Computed values

LDA predicts that a Zr$_\text{La}$ center (next to 4 Ag, 6 La and 4 Zn) in La$_4$AgZn$_3$ (space group P4/mmm, tetragonal) (1 in 16) has a near-Fermi-level density of states (DOS, window half-width ≈ 0.4 eV) of 0.943 states/eV per atom.